HSE06 predicts that an O-vacancy complex with 2 N in place of 2 neighboring O, near the interface between amorphous Al2O3 and the amorphous SiO2 beneath it (a-Al2O3 side of interface 1, d = 1.2 Å) (remark: one site in one model; one charge is only metastable; includes a wider rearrangement of the stack; an unsure charge correction; this method missed its lab check) has a (-2/-3) charge transition level above the a-Al2O3 VBM of 7.21 eV.